Calculated properties

compound; space group; case; method; remark; substitution energy [eV]
Ga6RuSr2; No. 147; Hg_Ga, 1 in 18; r2SCAN+SOC; doubtful: it includes the strain energy of another functional's geometry; 0.22
AlZr3C2 MAX phase; -; Cd_Zr (6-fold site), 1 in 18; DFT (PBEsol); -; 5.87
HgCd5Se6; No. 8; I_Se (site 4 of 6), 1 in 18; DFT (PBEsol); -; 0.58
GaIn2P2Sb; No. 119; Pb_In, 1 in 10; MS0; doubtful: it includes the strain energy of another functional's geometry; 1.39
Cu3Au-type InPt3; -; Au_In, 1 in 8; SevenNet-0 (machine-learned potential); -; 1.75
Ca2Ni3ZnSi4; C222; Fe substituting for Ni (4-fold site), 1 in 9; DFT-LDA; doubtful: it includes the strain energy of another functional's geometry; 0.73
Ti2C; I41/amd; Ta substituting for Ti, 1 in 16; BEEF-vdW; -; 0.18
ordered W1.5Mo1.5Al; No. 25; tungsten-site vanadium (site 1 of 2), 1 in 12; r2SCAN meta-GGA; -; -0.44
GaBP2; Pmc21; Ge substituting for Ga, 1 in 8; DFT-LDA; doubtful: it includes the strain energy of another functional's geometry; 1.18
Ag2BeGeSe4; No. 82; P_Se, 1 in 16; HSE06 hybrid DFT; doubtful: it includes the strain energy of another functional's geometry; 1.79
alpha-Li2O; -; Ag_Li, 1 in 32; HSE06 hybrid DFT; doubtful: it includes the strain energy of another functional's geometry; 4.24
FeN2; Pnnm; Ni substituting for Fe, 1 in 8; BLYP; doubtful: it includes the strain energy of another functional's geometry; 0.35
Mg3ZnSi2O8; P-3m1; Ge substituting for Si, 1 in 6; DFT (PBEsol); -; 3.35
NbTaSi2P2; No. 99; As_P (next to 4 Nb, 4 P and 1 Ta), 1 in 16; r2SCAN meta-GGA; -; 0.33
ordered LaIn0.5Ga0.5; No. 123; Zn_Ga, 1 in 8; DFT (PBEsol); -; 0.53
CuGeO3; -; Li_Cu in a sheet, 1 in 6; BLYP; doubtful: it includes the strain energy of another functional's geometry; -2.62